DFT results

## a-InGaZnO4 at a low density of 5.53 g/cm³, O atom (bonded to 1 In and 2 Ga; to 2 Ga and 1 Zn without the defect; 3.45 Å from the defect) at interstitial H (charge -1; as a hydroxyl; nearest metals Ga at 2.2 Å, Zn at 2.4 Å, In at 2.7 Å, Ga at 2.8 Å and Zn at 2.9 Å)
HSE06 on r²SCAN geometries results
remark: such values missed their lab check; a learned potential made the glass; metals trap two of the electrons, and in HSE06 such forms are almost never as stable as charge +1; includes a lasting rearrangement of the glass; the sign means little, as η is near 1
¹⁷O quadrupolar coupling constant C_Q: 5.47 MHz